{"formula": "AlCu2InO4", "sg": "P-3m1", "case": "-1.6% biaxial strain in the (0001) plane", "xc": "PBEsol", "remark": "without LO-TO splitting", "maximum zone-center phonon frequency (no LO-TO splitting) [cm^-1]": 756}
{"formula": "Al2NP", "sg": "P3m1", "xc": "MACE-MPA-0+D3(BJ) (machine-learned potential)", "V/N [Å³ per atom]": 15}
{"formula": "Ge3Si5", "sg": "Cm, No. 8", "case": "uniaxially strained by +0.75% along [100]", "xc": "PBEsol", "V/N [Å³ per atom]": 21}
{"formula": "Na2MgCd", "sg": "P63/mmc, No. 194", "xc": "PBEsol", "DOS near EF (about ±0.2 eV) [states/eV per atom]": 0.506}